Calculated properties

We ran hybrid DFT (HSE06) on the Na_{Zr} defect in ordered Hf0.5Zr0.5O2 (space group Cmmm) and found that its Na dopant offset from the lattice site at q = +1 is 0.27 Å.